Computed values

rev-vdW-DF2 run on SiH3F_ad → SiH3_ad + F_ad on RhSi(011) (MnP-type, Si-terminated, axes b < a < c) (remark: this method missed its lab check; only an estimate, as no saddle converged) finished: forward activation barrier from the adsorbed reactant = 0.21 eV, apparent activation barrier, referenced to the gas-phase reactant = -0.46 eV
r2SCAN+rVV10//rev-vdW-DF2 run on SiHI* dissociation to SiH* and I* on Mo/Si-terminated t-MoSi2(110) (remark: the same calculation in rev-vdW-DF2 missed its lab check; the saddle is mainly another motion than the bond's breaking) finished: forward activation barrier from the adsorbed reactant = 0.12 eV
RPBE//rev-vdW-DF2 run on surface reaction CH2CH_ads → CH2_ads + CH_ads over Cu(111) finished: forward activation barrier from the adsorbed reactant = 1.72 eV
r2SCAN+rVV10//rev-vdW-DF2 run on elementary step SiH2F* + * → SiHF* + H* on C54-TiSi2(111) with Si termination (remark: the same calculation in rev-vdW-DF2 missed its lab check) finished: forward activation barrier from the adsorbed reactant = 0.20 eV
r2SCAN+rVV10//rev-vdW-DF2 run on reaction Ru(cymene)(chd)* → Ru(cyclo[CH2CHCHCHCHCH])(cymene)* + H* on Ru(0001) precovered with 10.1 H per nm², 1.59 nm² cell, chd: 1,3-cyclohexadiene, cymene: p-cymene (remark: the same calculation in rev-vdW-DF2 missed its lab check on clean surfaces' barriers; the search may have missed a lower arrangement of the layer) finished: forward activation barrier from the adsorbed reactant = 0.77 eV, ΔΔE_TS (covered − clean, each vs. gas phase) = 0.33 eV
rev-vdW-DF2 run on the reaction Rh(cyclo[C(CHCH3)CHCHCHCH])(chd)* → Rh(chd)* + cyclo[C(CHCH3)CHCHCHCH]* on Rh(211), chd: 1,3-cyclohexadiene (remark: this method missed its lab check) finished: forward activation barrier from the adsorbed reactant = 0.35 eV
optB88-vdW//rev-vdW-DF2 run on CH2C* → CHC* + H* on Ir(111) precovered with 3.9 I/nm², surface cell area 1.03 nm² (remark: the same calculation in rev-vdW-DF2 missed its lab check on clean surfaces' barriers) finished: forward activation barrier from the adsorbed reactant = 1.57 eV, E_a,rev (from separately adsorbed products) = 0.64 eV, ΔΔE_TS (covered − clean, each vs. gas phase) = 0.46 eV
r2SCAN+rVV10//rev-vdW-DF2 run on reaction Ta((CH3)3CN)(N(CH3)2)2(NH3)* → Ta((CH3)3CN)(N(CH3)2)2* + NH3* on N-terminated ε-TaN(10-11) (remark: the same calculation in rev-vdW-DF2 missed its lab check) finished: forward activation barrier from the adsorbed reactant = 0.42 eV
rev-vdW-DF2 run on HCHO(ads) → HCO(ads) + H(ads) on Si-terminated TaSi2(10-12) (remark: this method missed its lab check; the surface itself rearranges) finished: forward activation barrier from the adsorbed reactant = 1.09 eV, apparent activation barrier, referenced to the gas-phase reactant = -0.88 eV
r2SCAN+rVV10//rev-vdW-DF2 run on CH3O(ads) → CH3(ads) + O(ads) on Al-terminated Al3Ta(110) (remark: the same calculation in rev-vdW-DF2 missed its lab check; a structure isn't fully relaxed) finished: forward activation barrier from the adsorbed reactant = 1.52 eV
optB88-vdW//rev-vdW-DF2 run on dissociation of adsorbed PO into adsorbed O and P on Al-terminated θ-CuAl2(001) (remark: the same calculation in rev-vdW-DF2 missed its lab check; the surface itself rearranges) finished: forward activation barrier from the adsorbed reactant = 0.39 eV
rev-vdW-DF2 run on elementary step Mo(NH2)(PF3)3* → Mo(NH)(PF3)3* + H* on β-Mo2N(001) (Mo/N termination) (remark: this method missed its lab check) finished: forward activation barrier from the adsorbed reactant = 1.53 eV